DFT results

| compound | symmetry | functional | result |
|---|---|---|---|
| LuZr5Ge4 | No. 83 | DFT-r2SCAN | G-modulus 80 GPa; Young's modulus E 197 GPa |
| Bi4As2S3 | No. 12 | HSE06 with spin-orbit coupling | SOC-induced band gap narrowing (HSE06) 0.00 eV |